1. B3 lithium chloride (110) surface, thickness t = 11.5 Å: LAK calculated E$_g$ (direct) 6.564 eV; vs lab value: bulk LiCl (NaCl structure, Fm-3m): band gap 9.4 eV
2. Au$_4$In$_2$SnSb in Pmm2: r²SCAN (remark: doubtful: the cell and its end members may not have kept one structure) E$_{mix}$ (ref. Au$_4$In$_3$Sb and Au$_4$Sn$_3$Sb, both Pmm2) 3.630 meV/atom
3. Cd$_3$Zn$_4$Se$_7$ in R3, neutral O at an interstitial site, relative to the pure elements, supercell of 28 atoms: DFT-LDA (remark: doubtful: it includes the strain energy of another functional's geometry) energy of formation -0.62 eV
4. ScIrO$_4$ (001) surface in P2$_1$/c, thickness t = 3.5 Å: r²SCAN+rVV10 E$_{surf}$ 1.35 J/m2
5. La$_4$Ti$_3$O$_{12}$ in R$\bar{3}$: HSE a 5.544 Å, c-axis lattice parameter 26.16 Å; vs lab value: a = 5.551, c = 26.178 Å (12R)
6. AlB2-type tantalum diboride in P6/mmm, W dopant on a Ta site, substitution level 1/8: WC average DOS within approximately ±0.4 eV of the Fermi level 0.318 states/eV per atom
7. Ti6CoS2 in P-62m, (10-10) surface, 17.3 Å film: vdW-DF-cx net magnetization 0.08 μB/atom
8. KMgAgS$_2$ in P2/c, neutral O at an interstitial site, relative to the pure elements, supercell of 40 atoms: MACE-MPA-0 (machine-learned potential) energy of formation -1.18 eV
9. ScAuAg in I4mm: PET-OMat-S (machine-learned potential) lowest zone-center optical phonon frequency (negative if imaginary) 103.4 cm-1
10. Ti$_2$GeN in R$\bar{3}$m, neutral vacancy on the Ti sublattice, 28-atom host supercell: r²SCAN+rVV10 average DOS within approximately ±0.4 eV of the Fermi level 0.552 states/eV per atom
11. ZrCu$_2$Sn (10$\bar{1}$0) surface in P6$_3$/mmc, thickness t = 3.7 Å: r²SCAN+SOC calculated band-gap energy 0.00 eV
12. La$_3$HfSb$_5$ in P6$_3$/mcm: HSE average DOS within approximately ±0.4 eV of the Fermi level 0.245 states/eV per atom